Calculated properties

r²SCAN run on plutonium silicide (Pu2Si3) (Cmcm) finished: formation enthalpy = -0.6 eV/atom
DD-RSH-CAM with spin-orbit coupling run on lutetium carbodiimide (R-3c) finished: calculated VBM–CBM gap = 6.9 eV